Crystal & Symmetry & Case & Method & Remark & Isotropic ²⁹Si hyperfine coupling a [MHz] & Axial ²⁹Si hyperfine coupling b (A∥ = a + 2b) [MHz] \\
\hline
Si & - & Au_Si–Sb_Si pair, charge +1, spin 1/2, about Cs symmetry, nucleus: Si with 3 Si at 2.31 to 2.40 Å and 1 Au at 2.41 Å, 4.02 Å from the atom with the most spin, mean of 2 alike & r²SCAN on HSE06 geometries & the ground state is unsure; the isotropic part lacks core polarization & -13.4 & -6.37 \\
4H-SiC & - & B_C–P_C pair, 4H polytype, charge +1, spin 1/2, on the quasi-cubic site of C and the quasi-cubic site of C, about C1 symmetry, nucleus: Si with 4 C at 1.88 to 1.90 Å, 4.76 Å from the atom with the most spin & r²SCAN on HSE06 geometries & the isotropic part lacks core polarization & -6.40 & -2.98 \\
alpha-quartz SiO2 & P3221 & Zr on Si's site next to interstitial O, charge -1, spin 1/2, about C1 symmetry, nucleus: Si with 4 O at 1.59 to 1.63 Å, 2.92 Å from the atom with the most spin & r²SCAN on HSE06 geometries & the isotropic part lacks core polarization & 1.33 & -0.44 \\
zinc blende SiGe & F-43m & P_Ge–O_i pair, an ordered alloy, charge 0, spin 1/2, about Cs symmetry, nucleus: Si with 4 Ge at 2.40 to 2.41 Å, 5.98 Å from the atom with the most spin, mean of 2 alike & PBEsol on HSE06 geometries & this charge is never the stable one; probably depends on the cell's size; sensitive to the k-mesh; the isotropic part lacks core polarization & -21.1 & -0.81 \\
beta-Si3N4 & - & Tc_Si, charge -2, spin 1/2, about C1 symmetry, nucleus: Si with 4 N at 1.65 to 1.78 Å, 2.6 Å from the atom with the most spin & PBEsol on HSE06 geometries & the isotropic part lacks core polarization & -4.46 & -1.11 \\
sinoite (Si2N2O) & - & Ni_Si, charge +1, spin 5/2, about C1 symmetry, nucleus: Si with 1 O at 1.61 Å and 3 N at 1.71 to 1.74 Å, 3.09 Å from the atom with the most spin, mean of 2 alike & DFT-HSE06 & the isotropic part lacks core polarization & 5.14 & -0.25 \\
hafnon (HfSiO4) & - & Mn_Hf, charge +1, spin 2, about Cs symmetry, nucleus: Si with 4 O at 1.57 to 1.66 Å, 3.52 Å from the atom with the most spin & DD-PBE0 on HSE06 geometries & the ground state is unsure; the isotropic part lacks core polarization & 7.40 & -0.25 \\